[PBEsol] orthorhombic NiGe (Pnma), (010) surface, 3.5 Å film: N(E) within ~0.2 eV of E_F = 0.674 states/eV per atom
[PBEsol] NbNiAl2 (100) surface (I-4m2, No. 119), film 5.7 angstroms in thickness: work function φ = 4.29 eV